DFT results

mBJ run on In5AlN6 in P-4m2 finished: calculated band gap = 0.95 eV
PBEsol run on Pd4Se in P-42_1c, (001)-plane biaxial strain: +1% finished: calculated band gap = 0.00 eV; vs lab value: unstrained Pd4Se (P-421c): band gap 0 eV (a metal, no gap)
SevenNet-0+D3(BJ) (machine-learned potential) run on Zr2O3Se in Pmm2 finished: formation energy = -2.71 eV per atom
HSE06 run on TaVO5 in I4mm finished: calculated band gap = 1.31 eV